Tl3VSeS3 (R3m) by TPSS (remark: doubtful: it includes the strain energy of another functional's geometry) → alloy formation enthalpy from the I-43m parent compounds Tl3VSe4 and Tl3VS4 -0.471 meV per atom